First-principles data

[LC-ωPBE-D3(BJ)/SMD//B3LYP-D4 with no outer waters] aqueous conversion of [Ni(C2H3O2)3(H2O)3]⁻ (octahedral, triplet, ligand bound by 3 carboxyl O) to [Ni(C2H3O2)3(H2O)2]⁻ (octahedral, triplet, ligand bound by 4 carboxyl O), balanced by liquid water; ligand, in any protonation state: acetate (remark: not checked against measurements): standard Gibbs energy change at 25 °C = -5.3 kJ/mol
[HSE06 on r2SCAN geometries] GaN (P63mc) at a doping level of 1.2×10²¹ cm⁻³ (2.78% substitution of Ga by Pb), periodically doped with neutral impurities, r2SCAN cell parameters from before doping, excluding SOC (remark: not checked against measurements): shift of the valence band edge on doping (aligned at the host's cores) = 0.010 eV, spectral weight kept by the valence band edge = 91 %, share of the valence band edge on Pb = 1.1 %, spin splitting of the valence band edge (minority minus majority) = 0.065 eV